Computed values

Ru3PtAl4 in R-3m, (11-20) surface, 4.2 Å film by DFT (PBEsol) → calculated band gap 0.00 eV